Task: estimate the r²SCAN+rVV10 result for OH adsorbed on bare ZrN(100) (coverage 0.73 per nm², intact) (remark: the program warned about an electronic state).
Answer: deformation energy of the surface 0.58 eV, deformation energy of the adsorbate 0.01 eV, interaction energy of the deformed adsorbate and surface -5.25 eV, nonlocal dispersion term of the adsorption energy -0.06 eV, zero-point energy change on adsorption 0.08 eV and highest harmonic wavenumber of the adsorbate 3921 cm-1

Task: estimate the r²SCAN+rVV10 result for adsorption of O$_{2}$ on GaAs(100)-(2×2) with As–As dimers, each bonded to one H (intact molecule, surface coverage 0.78 nm^-2) (remark: a bond of the surface opens).
Answer: deformation energy of the surface 1.97 eV, deformation energy of the adsorbate 1.56 eV, interaction energy of the deformed adsorbate and surface -4.73 eV, nonlocal dispersion term of the adsorption energy -0.14 eV, zero-point energy change on adsorption 0.05 eV and highest harmonic wavenumber of the adsorbate 816 cm-1